Computed values

bare Ir(111), ordered monolayer of the phosphonic acid C11H25O3P (R-PO(OH)2 → RPO3H* + ½ H2, R = undecyl), 4.49 molecules per nm², 2 per cell
functional: optB88-vdW on rev-vdW-DF2 geometries
remark: not checked against measurements; noisy by about 0.05 eV
substrate workfunction (WF) before SAM deposition: 5.77 eV

(111) face of bare platinum, ordered monolayer of the phosphonic acid C11H25O3P (R-PO(OH)2 → RPO3H* + ½ H2, R = undecyl), 5 × 10¹⁴ molecules/cm², 1 per cell
functional: BEEF-vdW on rev-vdW-DF2 geometries
remark: not checked against measurements
substrate workfunction (WF) before SAM deposition: 5.92 eV

unmodified RuO₂ (110) surface, ordered monolayer of the phosphonic acid C4H11O3P (R-PO(OH)2 → RPO3H* + H*, R = butyl, H* on a surface anion), 5.1 × 10¹⁴ molecules/cm², 2 per cell
functional: rev-vdW-DF2
remark: not checked against measurements; r2SCAN+rVV10's magnetism here may be an artefact
substrate workfunction (WF) before SAM deposition: 5.68 eV

bare Pd(111), ordered monolayer of the phosphonic acid C12H27O3P (R-PO(OH)2 → RPO3H* + ½ H2, R = dodecyl), 4.36 molecules per nm², 2 per cell
functional: optB88-vdW on rev-vdW-DF2 geometries
remark: not checked against measurements; r2SCAN+rVV10's magnetism here may be an artefact; noisy by about 0.05 eV
substrate workfunction (WF) before SAM deposition: 5.57 eV